compound & case & theory & remark & result \\
\hline
amorphous gallium-zinc oxide (2:1 Ga:Zn) & Ga atom (bonded to 4 O; 3.07 Å from the defect) (the higher in shift of 2 such) at an O vacancy (charge +2; the missing O was bonded to 2 Ga and 1 Zn; nearest metals Ga at 1.8 Å, Zn at 2.3 Å, Ga at 2.4 Å, Ga at 3.1 Å and Ga at 3.1 Å) & r2SCAN & not checked against measurements; a learned potential made the glass; without the cell's charged background, about 0.2 eV higher per unit of positive charge; with the core hole its sign may differ & Ga 1s binding energy shift in the initial-state approximation, relative to the Ga mean in the pristine film 0.29 eV; initial-state gallium 1s core-electron binding energy minus that of the same atom without the defect 0.22 eV \\
a-In–Ga–Zn–O with cation ratio In:Ga:Zn = 2:3:1 & Ga atom (bonded to 4 O; 3.24 Å from the defect) at interstitial H (charge +1; as a hydroxyl; nearest metals Ga at 2.4 Å, Ga at 2.5 Å, Ga at 3.2 Å, Ga at 3.2 Å and In at 3.5 Å) & r2SCAN & not checked against measurements; a learned potential made the glass; includes a lasting rearrangement of the glass; without the cell's charged background, about 0.2 eV higher per unit of positive charge; with the core hole its sign may differ & Ga 1s binding energy shift in the initial-state approximation, relative to the Ga mean in the pristine film 0.27 eV; initial-state gallium 1s core-electron binding energy minus that of the same atom without the defect 0.16 eV \\
amorphous gallium-zinc oxide (5:1 Ga:Zn) & Ga atom (bonded to 4 O; 2.91 Å from the defect) at interstitial H (charge -1; as H on metal; nearest metals Zn at 1.7 Å, Ga at 1.7 Å, Zn at 2.5 Å, Ga at 2.9 Å and Ga at 3.1 Å) & r2SCAN & not checked against measurements; a learned potential made the glass; usually not the lowest form at this charge; without the cell's charged background, about 0.2 eV higher per unit of positive charge; with the core hole its sign may differ & Ga 1s binding energy shift in the initial-state approximation, relative to the Ga mean in the pristine film -0.17 eV; initial-state gallium 1s core-electron binding energy minus that of the same atom without the defect -0.23 eV \\
a-In–Ga–Zn–O with cation ratio In:Ga:Zn = 1:4:1 & Ga atom (bonded to 5 O; 2.49 Å from the defect) at interstitial H (charge -1; as a hydroxyl; nearest metals Ga at 2.5 Å, Zn at 2.7 Å, In at 2.7 Å, Ga at 3.0 Å and In at 3.0 Å) & r2SCAN & not checked against measurements; a learned potential made the glass; it may ionize in a larger cell; metals trap two of the electrons, and in HSE06 such forms are almost never as stable as charge +1; includes a lasting rearrangement of the glass; without the cell's charged background, about 0.2 eV higher per unit of positive charge; with the core hole its sign may differ & Ga 1s binding energy shift in the initial-state approximation, relative to the Ga mean in the pristine film 0.27 eV; initial-state gallium 1s core-electron binding energy minus that of the same atom without the defect -0.07 eV \\
amorphous indium-gallium oxide (1:2 In:Ga) & Ga atom (bonded to 5 O; to 4 O without the defect; 2.67 Å from the defect) at interstitial H (charge +1; as a hydroxyl; nearest metals Ga at 2.2 Å, Ga at 2.4 Å, Ga at 2.7 Å, Ga at 2.7 Å and Ga at 2.8 Å) & r2SCAN & not checked against measurements; a learned potential made the glass; includes a lasting rearrangement of the glass; without the cell's charged background, about 0.2 eV higher per unit of positive charge; with the core hole its sign may differ & Ga 1s binding energy shift in the initial-state approximation, relative to the Ga mean in the pristine film -0.17 eV; initial-state gallium 1s core-electron binding energy minus that of the same atom without the defect 0.01 eV \\
amorphous gallium-zinc oxide (1:1 Ga:Zn) & Ga atom (bonded to 4 O; 3.78 Å from the defect) at interstitial H (charge -1; as a hydroxyl; nearest metals Zn at 2.4 Å, Ga at 2.4 Å, Zn at 2.4 Å, Zn at 2.6 Å and Ga at 3.2 Å) & r2SCAN & not checked against measurements; a learned potential made the glass; metals trap two of the electrons; includes a lasting rearrangement of the glass; without the cell's charged background, about 0.2 eV higher per unit of positive charge; with the core hole its sign may differ & Ga 1s binding energy shift in the initial-state approximation, relative to the Ga mean in the pristine film -0.07 eV; initial-state gallium 1s core-electron binding energy minus that of the same atom without the defect -0.03 eV \\
amorphous-phase Ga2O3 & Ga atom (neighbours O at 1.79, 1.83, 1.86 and 2.03 Å; nearest metal Ga at 3.07 Å; 2.4 Å from the defect) at interstitial H (charge +1; as a hydroxyl; nearest metals Ga at 2.4 Å, Ga at 2.4 Å, Ga at 2.6 Å, Ga at 2.7 Å and Ga at 3.4 Å) & r2SCAN & not checked against measurements; a learned potential made the glass; without the cell's charged background, about 0.2 eV higher per unit of positive charge; with the core hole its sign may differ & Ga 1s binding energy shift in the initial-state approximation, relative to the Ga mean in the pristine film 0.76 eV; initial-state gallium 1s core-electron binding energy minus that of the same atom without the defect 0.73 eV \\
amorphous indium-gallium oxide (1:5 In:Ga) & Ga atom (neighbours O at 1.85, 1.89, 1.93, 1.97 and 2.00 Å; nearest metal Ga at 2.91 Å), non-defective cell, melt-quench realization 8 & r2SCAN & not checked against measurements; a learned potential made the glass & Ga 1s binding energy shift in the initial-state approximation, relative to the Ga mean in the pristine film -0.01 eV \\
amorphous indium-gallium oxide (1:1 In:Ga) & Ga atom (neighbours O at 1.81, 1.89 and 1.91 Å; H at 1.61 Å; nearest metal In at 2.97 Å; 1.61 Å from the defect) at an O vacancy holding one H (charge -1; as H on metal; the missing O was bonded to 3 In and 1 Ga; nearest metals Ga at 1.9 Å, In at 2.4 Å, In at 2.6 Å, In at 2.7 Å and In at 3.1 Å) & r2SCAN & not checked against measurements; a learned potential made the glass; it may ionize in a larger cell; metals trap two of the electrons, and in HSE06 such forms are almost never as stable as charge +1; includes a lasting rearrangement of the glass; without the cell's charged background, about 0.2 eV higher per unit of positive charge; with the core hole its sign may differ & Ga 1s binding energy shift in the initial-state approximation, relative to the Ga mean in the pristine film 0.27 eV; initial-state gallium 1s core-electron binding energy minus that of the same atom without the defect 0.40 eV \\
amorphous indium-gallium oxide (2:1 In:Ga) & Ga atom (with a share of the trapped electrons; neighbours O at 1.87, 1.95 and 1.97 Å; nearest metal In at 2.65 Å; 1.81 Å from the defect) at an O vacancy holding one H (charge -1; as H on metal; the missing O was bonded to 2 In and 1 Ga; nearest metals In at 1.6 Å, Ga at 1.8 Å, In at 2.2 Å, In at 3.5 Å and In at 3.5 Å) & r2SCAN & not checked against measurements; a learned potential made the glass; it may ionize in a larger cell; metals trap two of the electrons, and in HSE06 such forms are almost never as stable as charge +1; without the cell's charged background, about 0.2 eV higher per unit of positive charge; with the core hole its sign may differ & Ga 1s binding energy shift in the initial-state approximation, relative to the Ga mean in the pristine film 0.13 eV; initial-state gallium 1s core-electron binding energy minus that of the same atom without the defect 0.11 eV \\